Simulation summary

A Rh atom occupying a Ga lattice site in hexagonal GaYO3 (space group P63cm, No. 185) (1 in 6) was studied in r²SCAN+rVV10 (remark: doubtful: it includes the strain energy of another functional's geometry), where its energy of substitution equals 4.57 eV.